- LaY7O8H8 (P4mm): MACE-MPA-0 (machine-learned potential) S-wave velocity of the polycrystalline material 3.724 km s⁻¹, θ_D from elastic constants 524.9 K
- KNaAg4S3 (Cm): PET-OMAD-S (machine-learned potential) S-wave velocity of the polycrystalline material 1.546 km s⁻¹, θ_D from elastic constants 187.7 K
- Al3InN4 (#215): SevenNet-l3i5 (machine-learned potential) S-wave velocity of the polycrystalline material 4.595 km s⁻¹, θ_D from elastic constants 669.1 K
- LuSc2TaO7 (#20): MACE-MPA-0 (machine-learned potential) S-wave velocity of the polycrystalline material 3.568 km s⁻¹, θ_D from elastic constants 515.8 K
- Al4PAs2Sb (Pmm2): MACE-MPA-0 (machine-learned potential) S-wave velocity of the polycrystalline material 3.090 km s⁻¹, θ_D from elastic constants 356.6 K
- In2TaVO8 (#38): PET-MAD-S 1.6 (machine-learned potential) S-wave velocity of the polycrystalline material 2.671 km s⁻¹, θ_D from elastic constants 366.4 K
- Mg2TiGeO6 (#146): SevenNet-0 (machine-learned potential) S-wave velocity of the polycrystalline material 4.208 km s⁻¹, θ_D from elastic constants 642.2 K
- TaNb3P3N (#6): PET-OMat-S (machine-learned potential) S-wave velocity of the polycrystalline material 3.848 km s⁻¹, θ_D from elastic constants 517.6 K
- Al5BO (#5): MACE-MPA-0 (machine-learned potential) S-wave velocity of the polycrystalline material 3.541 km s⁻¹, θ_D from elastic constants 453.4 K
- SrPb2BaHF7 (#38): SevenNet-0 (machine-learned potential) S-wave velocity of the polycrystalline material 1.891 km s⁻¹, θ_D from elastic constants 240.2 K
- Sn3Ge4C3 (#8): MACE-MPA-0 (machine-learned potential) S-wave velocity of the polycrystalline material 2.307 km s⁻¹, θ_D from elastic constants 291.6 K
- Mg2SnSiO6 (#146): DFT (PBEsol) S-wave velocity of the polycrystalline material 4.474 km s⁻¹, θ_D from elastic constants 686.9 K